Q: What does AM05 give for zirconium in Ibam?
A: The electronic density of states near the Fermi level (within about 0.2 eV) is 1.085 states/eV per atom.